Computed values

| compound | space group | case | theory | remark | result |
|---|---|---|---|---|---|
| V2CoNi2Si4 | P3m1 | Au substituting for Ni (next to 2 Si and 6 V), 1 in 8 | AM05 | - | density of states within about 0.4 eV of the Fermi level 0.649 states/eV per atom; net spin moment of the cell 0.002 μB; largest spin moment on one atom 0.001 μB |
| Au2InBi | P-6m2 | - | TM | - | density of states within about 0.4 eV of the Fermi level 0.382 states/eV per atom |
| tetragonal Nb2Pd9In | P4/mmm, tetragonal | Pt_Pd defect (site 4 of 4), 1 out of 18 | OFR2 | - | density of states within about 0.4 eV of the Fermi level 0.771 states/eV per atom |
| Ba2InReO6 | Fm-3m | Tl substituting for In, 1 in 4 | DFT (PBEsol) | - | density of states within about 0.4 eV of the Fermi level 0.341 states/eV per atom; spin polarisation near the Fermi level 45.89 %; net spin moment of the cell 5.998 μB; largest spin moment on one atom 1.340 μB |
| tetragonal Hf5Si4 | P4_12_12, tetragonal | - | optB88-vdW | - | density of states within about 0.4 eV of the Fermi level 0.513 states/eV per atom |
| monoclinic Ta2W3Mo2 | C2/m, monoclinic | Hf_Ta defect, 1 out of 8 | HISS | - | density of states within about 0.4 eV of the Fermi level 0.453 states/eV per atom |
| GeSi7 | R-3m | As substituting for Ge, under +0.8% of biaxial strain in the (0001) plane ({111} on the underlying cubic axes), 1 in 4 | GFN1-xTB (tight binding) | - | density of states within about 0.4 eV of the Fermi level 0.698 states/eV per atom |
| A15 trichromium silicide | - | Cu_Cr defect, 1 out of 24 | r2SCAN meta-GGA | - | density of states within about 0.4 eV of the Fermi level 0.697 states/eV per atom |
| ZrPd6Si4 | P-6m2 | Cd substituting for Pd (11-fold site), 1 in 36 | DFT (PBEsol) | - | density of states within about 0.4 eV of the Fermi level 0.389 states/eV per atom |
| cubic V6IrAl | Pm-3, cubic | Ag_Ir defect, 1 out of 4 | MS0 | - | density of states within about 0.4 eV of the Fermi level 0.951 states/eV per atom |
| orthorhombic ordered La2Y2Sn1.5Ge0.5O | Amm2, orthorhombic | - | r2SCAN meta-GGA | - | density of states within about 0.4 eV of the Fermi level 0.768 states/eV per atom; energy of mixing from La2Y2Sn2O and La2Y2Ge2O in the I4/mmm structure 6.448 meV/atom |
| tetragonal Ca5SbP2 | I4/mcm, tetragonal | - | r2SCAN+D3(BJ) | - | density of states within about 0.4 eV of the Fermi level 0.272 states/eV per atom |
| monoclinic Co3NiSi8 | C2/m, monoclinic | V_Si^0 defect (site 4 of 4), 36-atom supercell | DFT (PBEsol) | - | density of states within about 0.4 eV of the Fermi level 0.300 states/eV per atom |
| rhombohedral CaMg2LaAg4 | R-3m, rhombohedral | Ag_Ca^0 defect, 32-atom supercell | DFT-LDA | - | density of states within about 0.4 eV of the Fermi level 0.526 states/eV per atom |
| purple plague (AuAl2) | Fm-3m, cubic | - | DFT (PBEsol) | - | density of states within about 0.4 eV of the Fermi level 0.298 states/eV per atom |
| tetragonal MoSi7C8 | I-4m2, tetragonal | Ga_Si defect (site 2 of 2), 1 out of 14 | DFT (PBEsol) | - | density of states within about 0.4 eV of the Fermi level 0.178 states/eV per atom; spin polarisation near the Fermi level 8.83 %; net spin moment of the cell 2.575 μB; largest spin moment on one atom 0.687 μB |
| orthorhombic Pd5Cu2Sb | Fmmm, orthorhombic | Bi_Sb defect, 1 out of 4 | HSE06 hybrid DFT | - | density of states within about 0.4 eV of the Fermi level 0.304 states/eV per atom |
| tetragonal Ta2MoPd | P4/mmm, tetragonal | Sc_Ta defect, 1 out of 16 | OFR2 | - | density of states within about 0.4 eV of the Fermi level 0.787 states/eV per atom |
| In2PSb | P3m1 | - | DFT (PBEsol) | - | density of states within about 0.4 eV of the Fermi level 0.076 states/eV per atom |
| CoCuAl3 | R3m | - | HSE12 | - | density of states within about 0.4 eV of the Fermi level 0.268 states/eV per atom; spin polarisation near the Fermi level -15.98 %; largest spin moment on one atom 1.921 μB |
| orthorhombic Pt5Pd2Zn | Pbam, orthorhombic | Ag_Pd defect, 1 out of 8 | HISS | - | density of states within about 0.4 eV of the Fermi level 0.626 states/eV per atom |
| Sr5Cu3 | Fmmm | Pd substituting for Cu (8-fold site), 1 in 12 | HSE12s | - | density of states within about 0.4 eV of the Fermi level 0.612 states/eV per atom |
| tetragonal ZrPtIn5 | P4/mmm, tetragonal | - | r2SCAN meta-GGA | - | density of states within about 0.4 eV of the Fermi level 0.423 states/eV per atom |
| tetragonal YTaCo4B4 | P4/mmm, tetragonal | V_Co^0 defect, 40-atom supercell | r2SCAN meta-GGA | - | density of states within about 0.4 eV of the Fermi level 0.503 states/eV per atom |
| dhcp iron monohydride | - | - | rev-vdW-DF2 | - | density of states within about 0.4 eV of the Fermi level 0.618 states/eV per atom; spin polarisation near the Fermi level -38.98 %; largest spin moment on one atom 2.163 μB |
| Cs4CaF5 | I4/m | - | DFT-LDA | - | density of states within about 0.4 eV of the Fermi level 0.145 states/eV per atom |
| rhombohedral AgCu | R-3m, rhombohedral | Ir_Cu defect, 1 out of 16 | r2SCAN meta-GGA | - | density of states within about 0.4 eV of the Fermi level 0.289 states/eV per atom |
| PtPd3Se8 | C2/m | neutral Se-on-Pd antisite (site 2 of 2), 36-atom cell | r2SCAN+rVV10 | - | density of states within about 0.4 eV of the Fermi level 0.331 states/eV per atom |
| Ta4ZnC2P | P-6m2 | Ga substituting for Zn, 1 in 4 | r2SCAN meta-GGA | - | density of states within about 0.4 eV of the Fermi level 0.311 states/eV per atom |
| AgCu2TiS4 | I-42m | Sb substituting for S, 1 in 16 | DFT (PBEsol) | - | density of states within about 0.4 eV of the Fermi level 0.516 states/eV per atom |
| L12 VRh3 | - | La_V defect, 1 out of 8 | DFT (PBEsol) | - | density of states within about 0.4 eV of the Fermi level 0.757 states/eV per atom |
| trigonal TiMo2RuN4 | P-3m1, trigonal | C_N defect (next to 3 Mo and 3 Ti), 1 out of 16 | r2SCAN+SOC | doubtful: the cells may differ in a second way, such as a distortion that only some of them made, so their differences needn't come from the stated change | density of states within about 0.4 eV of the Fermi level 0.584 states/eV per atom |